Compound  Symmetry  Method  Long-wavelength birefringence in the independent-particle approximation  Static refractive index in the independent-particle approximation
AuO₄Sb  No. 65  r²SCAN+rVV10 with independent particles and HSE06's gap, at long wavelengths  0.445  2.13
La₂O₄STi  No. 44  r²SCAN with independent particles and G0W0's gap, at long wavelengths  0.039  2.03
LaO₃Sb  No. 107  r²SCAN with independent particles and G0W0's gap, at long wavelengths  0.092  2.11
B₂BaO₈Sn₄  No. 15  r²SCAN with independent particles and HSE06's gap, at long wavelengths  0.050  2.04
As₂Ba  No. 14  r²SCAN+rVV10 with independent particles and HSE06's gap, at long wavelengths  0.534  3.28
potassium peroxide  No. 64  r²SCAN with independent particles and HSE06's gap, at long wavelengths  0.106  1.57
Mg2ZnBN3  P-6m2  r²SCAN+rVV10 with independent particles and HSE06's gap, at long wavelengths  0.062  2.03
FNb₃O₇  No. 35  r²SCAN with independent particles and HSE06's gap, at long wavelengths  0.115  2.10